First-principles data

Calculations on Bi2O2Te [I4/mmm] with HSE06+SOC yield an intrinsic carrier concentration at 300 K of 6.5e+18 per cm³, an intrinsic carrier concentration at 600 K of 2.7e+19 per cm³ and an intrinsic carrier concentration at 900 K of 5.8e+19 per cm³.

Calculations on SrS3 [Aea2] with r²SCAN+SOC yield an intrinsic carrier concentration at 900 K of 5.2e+16 per cm³.